At the optB88-vdW level, substitutional Hf on the Ta site in baddeleyite-type TaNO (1/8 substitution) (remark: doubtful: it includes the strain energy of another functional's geometry) shows a substitution energy E_sub of -0.03 eV. According to TM, substitutional W on the Ta site in TaAs (#109) (1/18 substitution) (remark: doubtful: it includes the strain energy of another functional's geometry) has a substitution energy E_sub of 1.33 eV. According to r2SCAN+D3(BJ), substitutional Sb on the Bi site in La3Cu3Bi4 (#220) (1/16 substitution) has a substitution energy E_sub of -0.46 eV. According to r2SCAN+rVV10, Rh substituting for Co in Co2CuSi2 (P4/mbm) (1 in 12) has a substitution energy E_sub of -0.40 eV. According to LDA, substitutional Sn on the Sb site in Ti4C2SbP (#187) (1/4 substitution) (remark: doubtful: it includes the strain energy of another functional's geometry) has a substitution energy E_sub of -0.25 eV. According to LDA, B substituting for Ga (site 1 of 7) in Ga7P3Sb4 (Cm) (1 in 21) (remark: doubtful: it includes the strain energy of another functional's geometry) has a substitution energy E_sub of 1.11 eV. According to HSE06, substitutional Nb on the Ti site (next to 1 Rh, 1 Ta and 9 Ti) in Ti8Ta2Rh (#2) (1/24 substitution) has a substitution energy E_sub of 0.22 eV. According to r2SCAN, substitutional Ge on the As site (site 4 of 5) in In7GaAs5Sb3 (#6) (1/10 substitution) has a substitution energy E_sub of 1.21 eV. At the HSE06 level, Ir substituting for Pd in L12 Pd3Sn (Pm-3m) (1 in 24) (remark: doubtful: it includes the strain energy of another functional's geometry) shows a substitution energy E_sub of 1.39 eV. According to HSE06, substitutional Sb on the Sn site (site 1 of 2) in La8Sn5P (#82) (1/10 substitution) has a substitution energy E_sub of -0.96 eV. According to r2SCAN, substitutional Ga on the Al site in Ta3Al2C (#213) (1/8 substitution) has a substitution energy E_sub of 0.17 eV. At the MS0 level, Se substituting for Te in Ag3VTe4 (P-43m) (1 in 16) (remark: doubtful: it includes the strain energy of another functional's geometry) shows a substitution energy E_sub of -0.26 eV.